{"formula": "Ca1 La2 Mg3 Ni4", "sg": "C222", "xc": "GGA-PBEsol", "volume per atom [A^3/atom]": 20.0}
{"formula": "Cd3 S4 Zn1", "sg": "Pm", "xc": "HSE", "photon energy at which the absorption coefficient reaches 10 μm⁻¹ [eV]": 4.028, "R at 589 nm [%]": 16.03, "refractive index at 589 nm": 2.336, "imaginary part of the refractive index at 589 nm": 0.001, "refractive index at 193 nm": 2.349, "imaginary part of the refractive index at 193 nm": 1.315}